Q: What does rev-vdW-DF2 give for Al(N(CH3)2)(hfac) adsorbed on Al/Cu-terminated θ-CuAl2(101) (hfac: hexafluoroacetylacetonate)?
A: The d$_{min}$(Al–Cu), adsorbate Al to surface Cu is 2.36 Å, the minimum Al(ads)-Al(surf) bond distance is 2.79 Å, the d$_{min}$(N–Al), adsorbate N to surface Al is 2.03 Å, the d$_{min}$(O–Al), adsorbate O to surface Al is 1.95 Å, the d$_{min}$(C–Al), adsorbate C to surface Al is 2.12 Å and the d(Al–N) in the adsorbate is 1.94 Å.